DFT results

We ran r2SCAN+rVV10 on C9H16B9CoP2 (#2) and found that its C24 is 0.0 GPa, its C25 is -1.2 GPa, its C26 is 0.9 GPa, its C34 is 1.1 GPa, its C35 is 1.9 GPa and its C36 is -0.4 GPa.